Computed values

Calculations on amorphous Nb51Ta17Ti12Te20 oxide with r²SCAN+rVV10 (remark: a learned potential made the glass) yield a Cahill-Pohl minimum thermal conductivity at room temperature of 0.80 W m-1 K-1, a high-temperature amorphous limit of thermal conductivity (Cahill–Pohl) of 0.86 W m-1 K-1, a longitudinal speed of sound of 4.31 km/s and a shear wave velocity of 2.40 km/s.
Calculations on an interstitial C atom in amorphous strontium-titanium-oxygen (20 at.% Sr, 20 at.% Ti and 60 at.% O) (site-averaged) with HSE06 (remark: this method failed its lab check; a learned potential made the glass; only 2 of 6 sites gave a value) yield an effective Hubbard U in charge state -2 of 0.88 eV and an effective Hubbard U in charge state -3 of -1.23 eV.
With r2SCAN, we obtain for Mg0.7Zn0.27Au0.03 metallic glass (remark: a learned potential made the glass; not converged) a Seebeck coefficient at room temperature of 2.4 μV K⁻¹.
Calculations on a-HfTiOx (Hf:Ti = 86:14) with r²SCAN with HSE06's shift (remark: a learned potential made the glass) yield a calculated Tauc gap of 4.240 eV and a refractive index n at λ = 633 nm of 2.151.
Calculations on amorphous Zn62W20Ga18 oxide with r²SCAN+rVV10 (remark: a learned potential made the glass; this method failed its lab check; its conductivities tend to be low) yield an Allen–Feldman thermal conductivity κAF at room temperature of 0.625 W m-1 K-1 and a thermal diffusivity α at room temperature of 0.254 mm²/s.
With r²SCAN+rVV10, we obtain for amorphous Si40Al31Hf29 oxynitride with 50% N (remark: a learned potential made the glass) a harmonic vibrational heat capacity per unit mass at 100 K of 0.143 J/(g K), a harmonic vibrational heat capacity per unit mass at 150 K of 0.231 J/(g K), a harmonic vibrational heat capacity per unit mass at 200 K of 0.309 J/(g K), a harmonic vibrational heat capacity per unit mass at 250 K of 0.373 J/(g K), a harmonic vibrational heat capacity per unit mass at room temperature of 0.425 J/(g K) and a harmonic vibrational heat capacity per unit mass at 400 K of 0.499 J/(g K).
Calculations on a-Al0.57Mg0.33Si0.1O1.39 with r²SCAN+rVV10 (remark: a learned potential made the glass) yield a Cahill-Pohl minimum thermal conductivity at room temperature of 1.4 W m-1 K-1, a high-temperature amorphous limit of thermal conductivity (Cahill–Pohl) of 1.8 W m-1 K-1, a longitudinal speed of sound of 7.50 km/s and a shear wave velocity of 4.16 km/s.
Calculations on a-Se0.69Te0.21Sb0.1 with r²SCAN+rVV10 (remark: a learned potential made the glass; this method failed its lab check; its conductivities tend to be low) yield an AF thermal conductivity at 600 K of 0.142 W m-1 K-1.